r2SCAN meta-GGA run on Sr2Pd3CuSb4 [P-4m2], Bi substituting for Sb (site 3 of 3), 1 in 16 finished: density of states within about 0.4 eV of the Fermi energy = 0.380 states/eV per atom
r2SCAN meta-GGA run on Sb2CrS6 [C2/m], free-standing 2D crystal, 1-layer slab (remark: doubtful: it includes the strain energy of another functional's geometry) finished: formation energy from the elements = -0.42 eV atom⁻¹
r2SCAN meta-GGA run on Zr5Pb3Te [P63/mcm], neutral Zr vacancy defect (8-fold site), 36-atom simulation cell, with respect to the elemental phases finished: formation energy = 2.44 eV
HISS run on Nb2FePtSn2 [Fdd2] finished: theoretical widest band gap in the vicinity of the Fermi level = 1.330 eV, theoretical E_gap (HOMO-LUMO) = 1.330 eV
SevenNet-l3i5 (machine-learned potential) run on MnCoGa2 [P4/mmm], neutral Ga vacancy defect, 32-atom simulation cell, with respect to the elemental phases finished: formation energy = 1.73 eV
r2SCAN meta-GGA run on Au3NbTe4 [P-43m], Au-site Cd, substituted fraction x = 1/12 finished: total spin magnetic moment of the cell = 1 Bohr magnetons, maximum atom-resolved spin moment = 0.406 Bohr magnetons
HSE06 hybrid DFT run on YAgS2 [P3m1] finished: theoretical band gap = 3.19 eV
vdW-DF run on Ca2Pd4AgSb3 [P-4m2] finished: formation energy from the elements = -0.60 eV atom⁻¹